Calculated properties

BaCuSeF [P4/nmm] by TASK → calculated direct–fundamental bandgap difference (TASK) 0.00 eV
ScInS3 [C2/m] by TASK → calculated direct–fundamental bandgap difference (TASK) 0.30 eV
hexagonal InGaO3 [P63/mmc] by TASK → calculated direct–fundamental bandgap difference (TASK) 0.22 eV
high-temperature clinoenstatite (MgSiO3) [C2/c] by TASK → calculated direct–fundamental bandgap difference (TASK) 0.15 eV